HSE06 hybrid DFT gives CuSb [P21/m, #11] (8 GPa) a calculated band gap E_g of 0.0 eV.

SevenNet-l3i5 (machine-learned potential) gives MgY2HfO6 [R3, #146] a Hill shear modulus of 64.54 GPa, an E_Hill of 165.8 GPa, a second-order elastic constant C11 of 259.2 GPa, a second-order elastic constant C12 of 122.9 GPa, a second-order elastic constant C13 of 73.02 GPa and a second-order elastic constant C33 of 156.9 GPa.

r2SCAN meta-GGA predicts that ordered GeTe0.5S1.5 [C2, #5] (uniaxial [010] strain of -0.5%) has a m_e* of 0.71 m₀.

DFT (PBEsol) predicts that NdAlH6 [R-3m, #166] (remark: not the ground state) has a mean density of states in a window of roughly ±0.2 eV centred on E_F of 0.967 states/eV per atom, an electron spin polarization in an energy window around E_F of 100 % and a maximum local spin moment of 2.851 μB.

PBEsol+DMFT predicts that Ba2NiAs2 [I4/mmm, #139] has a maximum long-time d-shell magnetic moment in the paramagnetic phase of 1.023 μB and a max. instantaneous d moment of 1.126 μB.

r2SCAN+D3(BJ) gives Ga4Te2SeS [R3m] a second-order elastic constant C13 of 10.40 GPa, a second-order elastic constant C33 of 30.18 GPa, a second-order elastic constant C44 of 9.73 GPa and a Poisson's ratio (Voigt–Reuss–Hill average) of 0.235.

DFT (PBEsol) gives TiAuAg [I4mm, #107] a mean density of states in a window of roughly ±0.2 eV centred on E_F of 0.599 states/eV per atom, a mean Fermi velocity ⟨v_F⟩ of 2.179 10⁵ m/s, an electron spin polarization in an energy window around E_F of 30.10 % and a maximum local spin moment of 0.315 μB.

DFT (PBEsol) gives CsAu2PO4 [I-42m, #121] a reflectance at 589 nm of 18.77 %, a real refractive index (589 nm) of 2.474, an extinction coefficient at 589 nm of 0.335, a real refractive index (193 nm) of 2.108 and an extinction coefficient at 193 nm of 0.920.

MACE-MPA-0 (machine-learned potential) predicts that GdSiO [R-3m, #166] has a lowest Γ-point phonon frequency excluding acoustic modes (imaginary reported as negative) of 94.14 cm⁻¹.

PET-OMAD-S (machine-learned potential) gives B6N5Sb [Cm, #8] (remark: without LO-TO splitting) a highest optical phonon frequency at Γ of 1365 cm⁻¹.

r2SCAN meta-GGA gives Nb6InSn [Pm-3, #200] a ΔE_f of -0.1 eV atom⁻¹.

r2SCAN meta-GGA predicts that CdPbSeTe [P4/nmm, #129] (1 GPa) has a strong-absorption onset (α = 10 μm⁻¹) of 1.536 eV, a real refractive index (193 nm) of 1.314 and an extinction coefficient at 193 nm of 1.689.